First-principles data

InBAsP (R3m, #160) by PET-MAD-S 1.6 (machine-learned potential) -> elastic constant C44 42.31 GPa, Poisson's ratio (Hill average) 0.285, Vickers hardness (empirical estimate) 5.679 GPa, longitudinal speed of sound in a polycrystal 4.997 km/s, transverse speed of sound in a polycrystal 2.741 km/s, elastic Debye temperature 339.8 K